{"compound": "Li₁₂SbAs₃", "space_group": "Pm3̄m", "method": "HSE06", "remark": "doubtful: it includes the strain energy of another functional's geometry", "alloy formation enthalpy from the Fm3̄m parent compounds Li₃Sb and Li₃As [meV atom⁻¹]": 12.19}